Computed values

With r2SCAN, we obtain for AlB2-type ScB2 (P6/mmm) (remark: not checked against measurements) a share of the Fermi surface area (open sheets) of 87 %, a share of the Fermi surface area (closed electron pockets) of 8 % and a share of the Fermi surface area (closed hole pockets) of 5 %.